Simulation summary

At the r2SCAN+rVV10 shifted to the HSE06 gap level, monoclinic ThCu2Ba2Se5 (space group C2/m) shows a n_∞ of 2.65, an ε_inf of 7.01, a refractive index n (λ = 589 nm) of 2.87, a birefringence Δn at long wavelengths of 0.122, a birefringence (λ = 589 nm) of 0.162 and a direct absorption onset at α = 1 μm⁻¹ of 1.57 eV.